Simulation summary

Q: What does DFT (PBEsol) give for Ga2InP2As (Imm2)?
A: The wavenumber of the lowest-lying optical phonon at the Brillouin zone centre (negative if imaginary) is 64.60 cm⁻¹.

Q: What does GW (G₀W₀@PBE) give for InGa5P3As3 (Cm)?
A: The calculated smallest direct gap is 1.423 eV.

Q: What does PW91 give for SnSi5 (P31m)?
A: The m_e* is 0.28 m_0.

Task: estimate the DFT (r2SCAN) result for SnGeSi2O8 (C2).
Answer: harmonic mean of the directional hole effective masses 3.402 m_0

Task: estimate the GW (G₀W₀@PBEsol) result for Al4Te2SeS (P3m1) (+3% biaxial strain in the (0001) plane, other dimensions held).
Answer: calculated electronic band gap 1.50 eV

Task: estimate the SevenNet-l3i5+D3(BJ) (machine-learned potential) result for SnSrO2 (P4mm) (remark: doubtful: it relaxed to a cell whose proportions differ from the given one's by over 8%; without LO-TO splitting).
Answer: top zone-centre optical mode 326 cm⁻¹

Task: estimate the DFT (r2SCAN) result for In2GaAlAs4 (P-4m2).
Answer: enthalpy of formation -0.45 eV atom⁻¹

Q: What does r²SCAN+rVV10 give for Sn3Si4C3Ge4 (R3m) (at 4 GPa)?
A: The volume is 17.3 Å3/atom.

Q: What does PBE0@PBE give for α-LiGaO2 (R-3m)?
A: The calculated smallest direct gap is 6.647 eV.
In experiments on LiGaO2 (orthorhombic, Pna21), the band gap is 5.6 eV.

Q: What does DFT (PBE) give for La2RuBiO6 (R3)?
A: The enthalpy of formation is -2.09 eV atom⁻¹.

Task: estimate the GLLB-SC result for GeBi3SbTe7 (P3m1) (at 1 GPa).
Answer: m_e* 0.13 m_0

Q: What does HSE03 give for a sheet of Pt2SSe3 (remark: doubtful)?
A: The VBM depth below vacuum is 6.09 eV.

Q: What does PET-MAD-S 1.6 (machine-learned potential) give for ordered W0.5Mo0.5O3 (P21) (remark: without LO-TO splitting)?
A: The top zone-centre optical mode is 988 cm⁻¹.

Q: What does DFT (PBE) give for C3Si2 (R3m) (+1% biaxial strain in the (0001) plane)?
A: The calculated smallest direct gap is 1.698 eV.

Task: estimate the PET-OMat-S+D3(BJ) (machine-learned potential) result for Sb4S3Te3 (C2/m) (-1% biaxial strain in the (001) plane).
Answer: volume 28.0 Å3/atom

Task: estimate the SevenNet-l3i5+D3(BJ) (machine-learned potential) result for Al2GaBAs4 (Cm) (+2.4% uniaxial strain along [100], other dimensions held).
Answer: ΔE vs. the undeformed cell 4.188 meV/atom and uniaxial stress (tension positive) 2.716 GPa

Q: What does DFT (PBEsol) give for SnPtMgLi (F-43m) (remark: without LO-TO splitting)?
A: The top zone-centre optical mode is 346 cm⁻¹.

Q: What does DFT-LDA give for Tl2Te5 (I4/m)?
A: The second-order elastic constant C44 is 10.96 GPa, the ν_H is 0.239, the longitudinal wave velocity of the polycrystalline aggregate is 2.375 km s⁻¹, the shear sound speed (polycrystalline) is 1.391 km s⁻¹ and the Debye temperature from elastic constants is 142.8 K.

Q: What does DFT-LDA give for Cu2AsCl (P4mm)?
A: The calculated electronic band gap is 0.00 eV.

Task: estimate the DFT-LDA result for PbGeO3 (Cm) (+2% uniaxial strain along [100], other dimensions held).
Answer: calculated electronic band gap 0.17 eV
Measurements on PbGeO3 (phase not stated) find an optical gap of 3.94 eV (powder, nanostructure, flower-like microstructures of nanorods 100-300 nm wide, optical absorption edge).

Task: estimate the rVV10 result for hexagonal GeSb4Te7.
Answer: wavenumber of the lowest-lying optical phonon at the Brillouin zone centre (negative if imaginary) 10.15 cm⁻¹

Q: What does SCAN give for ordered AlAs0.25Sb0.75 (I-42m) (+2.4% biaxial strain in the (001) plane)?
A: The volume is 28.3 Å3/atom.

Q: What does MACE-MPA-0 (machine-learned potential) give for VTa3C2 (P63/mmc)?
A: The enthalpy of formation is -0.43 eV atom⁻¹.

Task: estimate the DFT (PBE) result for Li2TaNbO6 (R3) (+0.75% biaxial strain in the (0001) plane).
Answer: strain perpendicular to the (0001) plane -0.416 %